Calculated properties

InAl3P3As (Cm), (010) surface, 7.9 Å film by DFT-r2SCAN → calculated band-gap energy 1.7 eV